Simulation summary

half-Heusler TiIrSb (space group F-43m), at 2 GPa by vdW-DF-cx → volume 18.9 Å3/atom